Computed values

Ta2NiP (Amm2, No. 38) by r²SCAN -> V/N 14.2 Å3/atom
Mg12Zn2In5 (C2/m, No. 12) by r²SCAN -> V/N 22.3 Å3/atom
Ta2Pt9Zn (P4/mmm) by r²SCAN -> V/N 15.4 Å3/atom
Ba2RhIrZn6 (R-3m) by r²SCAN -> V/N 22.2 Å3/atom